Computed values

r2SCAN gives the (010) surface of ordered Th5Hf2.5Ti0.5O16 (P2, monoclinic) an E_surf of 1.30 J m-2.